Computed values

- aqueous-phase scission of the Si-O linkage by HF2⁻ in the Si(CH3)(OH)2-OSiH3 cluster representing an organosilicate low-κ dielectric, no added explicit water, 1 mol L⁻¹ etchant, associative reaction path: DLPNO-CCSD(T)/CBS//B3LYP-D4 plus ωB97M-V/SMD solvation (remark: this method missed its lab check; with so few waters the barrier may be far off) Gibbs energy barrier at 25 °C (largest rise from the reactants or any minimum reached first) 42.9 kJ/mol, log10 of the Eyring rate per bond in s⁻¹ (25 °C, 1 mol/L of etchant) 5.3
- water attack facilitated by NH3(aq) on the SiN_x model cluster Si(NHSiH3)2(NH2)-NHSiH3 with rupture of the Si–N bond, explicit solvation by 3 further H2O, 1 mol dm⁻³ etchant, by an associative mechanism: PBE0-D3(BJ)/SMD//B3LYP-D4 (remark: this method missed its lab check; ωB97M-V's Si-N barriers are far below those from measured etch rates) Gibbs energy barrier at 25 °C (largest rise from the reactants or any minimum reached first) 60.2 kJ/mol, log10 of the Eyring rate per bond in s⁻¹ (25 °C, 1 mol/L of etchant) 2.2
- Cd-S bond breaking by HCl(aq) in CdS modeled as a Cd(OH)(H2O)2-SH cluster, pathway with the new ligand coordinating to the metal first, 3 additional explicit waters, preformed etchant complex at 1 mol/L: LC-ωPBE-D3(BJ)/SMD//B3LYP-D4 (remark: this method missed its lab check; the metal has fewer neighbors than in many solids, so may react far more easily than its film; the metal may hold too few waters; ωB97M-V's barriers on metals are below measured ones) Gibbs energy barrier at 25 °C (largest rise from the reactants or any minimum reached first) 60.6 kJ/mol, log10 of the Eyring rate per bond in s⁻¹ (25 °C, 1 mol/L of preassociated etchant) 2.2
- aqueous-phase Si–C bond cleavage by H2O in a Si(CH3)(OH)2-CH3 cluster model of low-k organosilicate glass, 3 additional explicit waters, pure water, dissociative mechanism: ωB97M-V/SMD//B3LYP-D4 (remark: this method missed its lab check) Gibbs energy barrier at 25 °C (largest rise from the reactants or any minimum reached first) 202.9 kJ/mol, log10 of the Eyring rate per bond in s⁻¹ (25 °C, in pure water) -22.7
- Ti-O bond breaking by H3PO4(aq) in TiO2 modeled as a Ti(OH)2F-OTi(OH)3 cluster, 3 additional explicit water molecules, 1 M etchant, pathway in which the metal first binds the incoming group: PBE0-D3(BJ)/SMD//B3LYP-D4 (remark: this method missed its lab check; the vibrations don't confirm a saddle; the metal has fewer neighbors than in many solids, so may react far more easily than its film; the metal may hold too few waters; ωB97M-V's barriers on metals are below measured ones; forms with a further bridge, which can be much lower, were left out) Gibbs energy barrier at 25 °C (largest rise from the reactants or any minimum reached first) 48.4 kJ/mol
- oxidation of the silicon–hydrogen bond of SiH(OH)2-H with H2O2 in aqueous medium, oxidation by a one-step mechanism, 1 mol dm⁻³ etchant, 3 explicit water molecules added: ωB97M-V/SMD//B3LYP-D4 (remark: this method missed its lab check) Gibbs energy barrier at 25 °C (largest rise from the reactants or any minimum reached first) 115.8 kJ/mol, log10 of the Eyring rate per bond in s⁻¹ (25 °C, 1 mol/L of etchant) -7.5, log10 of the second-order Eyring rate constant per bond in L mol⁻¹ s⁻¹ (25 °C, dilute limit) -7.5
- OH⁻-mediated Mo–O bond scission in the MoO3 model cluster MoO2(OH)-OMoO2OH in water, hydrolytic pathway, 1 M etchant, 4 added explicit waters: ωB97M-V/SMD//B3LYP-D4 (remark: this method missed its lab check; the metal has fewer neighbors than in many solids, so may react far more easily than its film; the metal may hold too few waters; ωB97M-V's barriers on metals are below measured ones; forms with a further bridge, which can be much lower, were left out) Gibbs energy barrier at 25 °C (largest rise from the reactants or any minimum reached first) 38.1 kJ/mol, log10 of the Eyring rate per bond in s⁻¹ (25 °C, 1 mol/L of etchant) 6.1
- aqueous cleavage of the Si-C bond of SiF3-CH=CH2 (a cluster model of a low-k film, as made or after a plasma) by F⁻, 3 additional explicit water molecules, 1 M etchant, associative pathway, not the lowest path found: ωB97M-V/SMD//B3LYP-D4 (remark: this method missed its lab check; rough, as a constrained structure stands in for a saddle) Gibbs energy barrier at 25 °C (largest rise from the reactants or any minimum reached first) 118.2 kJ/mol
- the aqueous cleavage of the Si-Si bond of Si(SiH3)(OH)2-SiH3 (a cluster model of silicon) by HF, 6 further explicit waters, etchant at 1 mol/L, an alternative to the lowest path found, associative path: ωB97M-V/SMD//B3LYP-D4 (remark: this method missed its lab check) Gibbs energy barrier at 25 °C (largest rise from the reactants or any minimum reached first) 68.6 kJ/mol
- the aqueous cleavage of the Sn-O bond of SnF3-OSi(OH)3 (a cluster model of a silicate of Sn) by H2O2 (keeping its O-O bond), 3 further explicit waters, etchant at 1 mol/L, a path on which the metal first binds the new group: LC-ωPBE-D3(BJ)/SMD//B3LYP-D4 (remark: this method missed its lab check; the metal has fewer neighbors than in many solids, so may react far more easily than its film; the metal may hold too few waters; ωB97M-V's barriers on metals are below measured ones; forms with a further bridge, which can be much lower, were left out) Gibbs energy barrier at 25 °C (largest rise from the reactants or any minimum reached first) 70.9 kJ/mol, log10 of the Eyring rate per bond in s⁻¹ (25 °C, 1 mol/L of etchant) 0.4
- the aqueous oxidation of the Si-As bond of SiH2(OH)-AsH2 (a cluster model of arsenic-doped silicon) by H2O2 with HF, 3 further explicit waters, etchant at 1 mol/L, its parts already together, multistep oxidation: ωB97M-V/C-PCM//B3LYP-D4 (remark: this method missed its lab check) Gibbs energy barrier at 25 °C (largest rise from the reactants or any minimum reached first) 84.1 kJ/mol, log10 of the Eyring rate per bond in s⁻¹ (25 °C, 1 mol/L of preassociated etchant) -1.9
- oxidation of the Si–Ge bond in the SiGe cluster model SiH2(OH)-GeH3 by ClO⁻ in water, oxidation by a one-step mechanism, 1 mol dm⁻³ etchant, 3 explicit water molecules added: DLPNO-CCSD(T)/CBS//B3LYP-D4 plus ωB97M-V/SMD solvation (remark: this method missed its lab check; only the oxidant's O transfer was searched, and its Cl transfer may be much faster; ωB97M-V's barriers for Ge and SiGe are far above those from measured etch rates) Gibbs energy barrier at 25 °C (largest rise from the reactants or any minimum reached first) 38.1 kJ/mol, log10 of the Eyring rate per bond in s⁻¹ (25 °C, 1 mol/L of etchant) 6.1
- Si–O bond cleavage in Si(OH)2F-OSiH3 (a cluster model of SiO2) by F⁻ in aqueous solution, 1 extra explicit H2O, 1 M etchant, associative mechanism: PBE0-D3(BJ)/SMD//B3LYP-D4 (remark: this method missed its lab check; with so few waters the barrier may be far off) Gibbs energy barrier at 25 °C (largest rise from the reactants or any minimum reached first) 56.2 kJ/mol, log10 of the Eyring rate per bond in s⁻¹ (25 °C, 1 mol/L of etchant) 3.0
- aqueous scission of the Si-Si bond in SiHF-Si by HF together with H3O⁺ on the edge of a 10-atom silicon cage terminated with H, a cluster model of Si (100), microsolvated by 3 additional H2O, c(preassociated etchant) = 1 mol/L, associative path: r2SCAN-D4/SMD//B3LYP-D4 (remark: this method missed its lab check; B3LYP-D4 and ωB97M-V disagree, so the saddle may be misplaced) Gibbs energy barrier at 25 °C (largest rise from the reactants or any minimum reached first) 100.8 kJ/mol, log10 of the Eyring rate per bond in s⁻¹ (25 °C, 1 mol/L of preassociated etchant) -4.9
- Si-Si bond cleavage in Si(SiH3)F2-SiH3 (a cluster model of silicon) by OH⁻ in aqueous solution, 4 additional explicit water molecules, 1 M etchant, associative pathway, not the lowest path found: LC-ωPBE-D3(BJ)/SMD//B3LYP-D4 (remark: this method missed its lab check) Gibbs energy barrier at 25 °C (largest rise from the reactants or any minimum reached first) 56.1 kJ/mol
- the aqueous cleavage of the Si-Si bond of SiF3-SiH(SiH3)2 (a cluster model of silicon) by F⁻, 3 further explicit waters, etchant at 1 mol/L, associative path: PBE0-D3(BJ)/SMD//B3LYP-D4 (remark: this method missed its lab check) Gibbs energy barrier at 25 °C (largest rise from the reactants or any minimum reached first) 58.1 kJ/mol, log10 of the Eyring rate per bond in s⁻¹ (25 °C, 1 mol/L of etchant) 2.6